Computed values

PBEsol gives a (0 1 0)-oriented surface of CdHg2S2Se in Cmc21, no. 36 (3.6-Å-thick slab) an E_surf of 0.20 J m⁻².
HSE06 predicts that the (100) surface of Ba2InO3F in P4/nmm (8.3 Å film) has a calculated minimum direct energy gap of 3.167 eV.
PBEsol gives a vanadium substitutional on Hf in Hf2Zr3TiN6 in C2/m, no. 12 (1 out of 6) an energy of substitution of 1.83 eV.
Stillinger-Weber (force field) gives Cd4Se3S in Amm2 a GH of 24.95 GPa, a modulus of elasticity (Hill average) of 64.53 GPa, an enthalpy of mixing ΔH_mix from the P42/mnm end members CdSe and CdS of 3.431 meV atom⁻¹, a polycrystalline Poisson's ratio ν (Hill average) of 0.293, a longitudinal sound velocity vl (polycrystalline) of 4.095 km s⁻¹ and a polycrystalline transverse sound velocity of 2.215 km s⁻¹.
HSE06 gives a sheet of Ag2CdP2S6 a calculated largest gap near EF of 3.119 eV and a calculated ε(lowest unoccupied) − ε(highest occupied) of 3.119 eV.
PBEsol gives a (1 1 0)-oriented surface of Ga2Si2O7 in C2/m, no. 12 (9.7-Å-thick slab) an EA of 4.91 eV.
r²SCAN gives neutral antisite Ge on the Ag sublattice (GeAg) in AgTlGeF6 in F-43m, no. 216 (cell size N_atoms = 36) a net spin magnetisation per cell of 0.999 μB and a highest spin moment of any atom of 0.224 μB.
HSE12 gives ordered Hf0.5Ti0.5S2 in P21, no. 4 a calculated minimum direct energy gap of 1.752 eV.
SG4 predicts that Lu substituting for Hf in HfTiTe4 in P2/m (1 in 4) (remark: doubtful: it includes the strain energy of another functional's geometry) has an energy of substitution of -0.43 eV.
HSE06 predicts that a neutral Ti vacancy (VTi) (site 1 of 2) in SrCaTi2N4 in P4mm, no. 99 (cell size N_atoms = 32) (remark: doubtful) has a net spin magnetisation per cell of 4 μB.
r2SCAN+SOC predicts that a Sn substitutional on Al (SnAl) in Rh6Al2B in Fm-3m, no. 225 (1 out of 8) (remark: doubtful) has an energy of substitution of 0.61 eV.
PBEsol gives the (010) surface of Ga2S2Te in Cc (10.4 Å film) an EA of 4.48 eV.